Simulation summary

DFT (r2SCAN) run on cubic HfMg6S8 [Fm-3m], (210) facet, terminated by HfS2 (out of Mg2HfS4) over Mg4S4, from the bulk band edges finished: ionization potential = 6.1 eV
DFT (r2SCAN) run on orthorhombic magnesium selenate [Cmcm], small electron polaron finished: trapping energy = 0.80 eV, level below conduction band = 2.91 eV, distortion energy = 2.11 eV, hopping barrier = 0.77 eV
hybrid DFT (HSE06) run on B1 cadmium monosulfide, Cd(i) (remark: further charges may be stable) finished: transition level above valence band (+2/+1) = 1.22 eV, transition level below conduction band (+2/+1) = 0.01 eV, transition level above valence band (+1/0) = 1.24 eV, transition level below conduction band (+1/0) = 0.00 eV
DFT (r2SCAN) run on double perovskite MgO6Pb2Te [Fm-3m], (110) facet, terminated by 2 O over Pb2MgTeO2, from the bulk band edges finished: electron affinity = 3.2 eV
hybrid DFT (HSE06) run on germanium-I, (Li(i) + C(Ge)) complex finished: net spin moment (charge +1) = 0 μB
r2SCAN with HSE06 band edges run on monoclinic GeO4Ti [P2_1/c], Va(O), Wyckoff site 4e at 0.35, 0.7, 0.66, growth conditions giving the lowest defect formation energy (remark: further charges may be stable) finished: formation energy with Fermi level at valence band top (charge +2) = -3.52 eV, formation energy with Fermi level at valence band top (charge +1) = -0.50 eV, formation energy with Fermi level at valence band top (charge 0) = 2.23 eV
DFT (r2SCAN) run on tetragonal Au2Sn2Sr [P4/nmm], (001) facet, terminated by half a plane of Au over Sr and, on the other side, terminated by half a plane of Au over 2 Sn finished: mean surface energy = 0.84 J/m², mean tensile surface stress averaged over directions = 0.4 N/m
r2SCAN with HSE06 band edges run on orthorhombic B4CaS7 [Pmn2_1], Fe(Ca) finished: unpaired electrons (charge 0) = 4, unpaired electrons (charge -1) = 3
r2SCAN with HSE06 band edges run on pyrochlore indium digermanate, N(O), Wyck. 8a, frac. coords. 0.12 0.12 0.12, most defect-favoring growth limit (remark: further charges may be stable) finished: formation energy with Fermi level in mid gap = 2.65 eV
DFT (r2SCAN) run on orthorhombic B4CeRe [Pbam], (211) facet, terminated by 4 B over ReB2 finished: work function = 3.8 eV
hybrid DFT (HSE06) run on cubic zirconium(IV) oxide, (211) facet, terminated by O (out of ZrO2) over ZrO (out of ZrO2) and ZrO2, from the bulk band edges finished: ionization potential = 8.7 eV
DFT (r2SCAN) run on tetragonal CdCe2Pt2 [P4/mbm], (201) facet, terminated by half a plane of Cd over Ce finished: tensile surface stress averaged over directions = 0.7 N/m
DFT (r2SCAN) run on beta-anhydrous magnesium sulfate, (100) facet, terminated by O over S and 3 O, from the bulk band edges finished: electron affinity = 3.8 eV
DFT (r2SCAN) run on Sr2BiIrO6 [P21/c], (001) surface, ending in O over 2 Sr finished: work function = 2.5 eV
hybrid DFT (HSE06) run on CaAl2O4 [P21/m], interstitial O (remark: further charges may be stable) finished: transition level above valence band (+1/0) = 0.79 eV, transition level below conduction band (+1/0) = 6.09 eV, transition level above valence band (0/-1) = 2.93 eV, transition level below conduction band (0/-1) = 3.95 eV, transition level above valence band (-1/-2) = 3.76 eV, transition level below conduction band (-1/-2) = 3.12 eV
r2SCAN+rVV10 run on Ca2LaRu [Cmcm] finished: layer thickness between outermost nuclei = 3.99 Å, layer spacing in the crystal = 6.46 Å, shortest contact between layers = 4.10 Å
DFT (r2SCAN) run on orthorhombic Ca4NPSe [Cmcm], (001) facet, terminated by half a plane of Ca over Ca2PNSe finished: surface energy = 0.8 J/m²
DFT (r2SCAN) run on tetragonal cerium oxytelluride [I4/mmm], (001) facet, terminated by half a plane of Te over Ce, from the bulk band edges finished: ionization potential = 4.7 eV
r2SCAN+rVV10 run on NaDySe2 [R-3m], (0001) surface, ending in half a plane of Na over Se (remark: 4f levels left out) finished: tensile surface stress averaged over directions = -0.4 N/m
r2SCAN+rVV10 run on tetragonal SeV2 [P4/nmm] finished: volume = 16 Å³ per atom
r2SCAN+U+rVV10 run on C4H6Mn2O6 [P21/c], (10-2) surface, ending in H over O finished: filled surface states above valence top = 0.32 eV, tensile surface stress averaged over directions = 0.1 N/m
r2SCAN with HSE06 band edges run on tetragonal AlMnSi [I4mm], In(Si), optimal growth conditions for forming the defect finished: formation energy with Fermi level in mid gap = 2.34 eV
r2SCAN with HSE06 band edges run on tetragonal AlCuHg2S4 [I-4], Cu(Hg), 2b site (0, 0, 0.5), under growth conditions most favorable to the defect (remark: further charges may be stable) finished: formation energy with Fermi level at valence band top (charge 0) = 0.48 eV, formation energy with Fermi level at valence band top (charge -1) = 0.98 eV
hybrid DFT (HSE06) run on c-diindium trioxide, (Ge(In) + F(O)) complex finished: net spin moment (charge +2) = 0 μB
r2SCAN+rVV10 run on tetragonal ordered Cd0.75Zn0.25Te [I-42m], (001) facet, terminated by half a plane of Cd over 2 Te finished: surface energy = 0.5 J/m²
DFT (r2SCAN) run on orthorhombic manganese ditelluride [Pnnm], (010) facet, terminated by Te over Mn finished: surface energy = 0.3 J/m²
r2SCAN+rVV10 with HSE06 band edges run on orthorhombic AlCuHg2Te4 [Pmn2_1], Mg(Al), optimal growth conditions for forming the defect finished: formation energy with Fermi level at valence band top (charge 0) = 0.62 eV, formation energy with Fermi level at valence band top (charge -1) = 0.66 eV
r2SCAN+rVV10 run on Cs2GeSe3 [C2/m], (001) surface, ending in half a plane of Se over CsGe finished: tensile surface stress averaged over directions = 0.3 N/m
DFT (r2SCAN) run on TaNb4C5 [Immm], (011) surface, ending in half a plane of Nb over C and Ta finished: work function = 3.1 eV
r2SCAN with HSE06 band edges run on tetragonal strontium magnesium molybdenum oxide, Mg(Mo), optimal growth conditions for forming the defect (remark: further charges may be stable) finished: formation energy with Fermi level in mid gap = 4.50 eV
DFT (r2SCAN) run on MoMnAs2 [Pmn21], (010) surface, ending in As over MoMn finished: outer atoms move out from slab middle (As) = -0.03 Å
r2SCAN with HSE06 band edges run on tetragonal La4O7Se3Si2 [I4_1/amd], F(O), Wyckoff site 32i, x = 0.12, y = 0.11, z = 0.04 finished: zero phonon line (hole capture at charge -1) = 2.17 eV, relaxation energy (hole capture at charge -1) = 0.96 eV, mean phonon energy (hole capture at charge -1) = 62 meV, lower bound on the Huang Rhys factor (hole capture at charge -1) = 15.5, classical barrier to nonradiative capture (hole capture at charge -1) = 0.38 eV, emission peak if radiative (hole capture at charge -1) = 1.20 eV